HISS gives Fe5Co [P-62m] (remark: doubtful: the reference from which the result counts may be unsound) a ΔE_mix vs. P63/mmc Co and P63/mmc Fe of 214.9 meV atom⁻¹.